Computed values

1. tetragonal CaHCl(001)/rhombohedral NaLuS2(10-14): r2SCAN+rVV10 with HSE06 band edges valence offset (film less substrate) -1.21 eV, conduction offset (film less substrate) 0.464 eV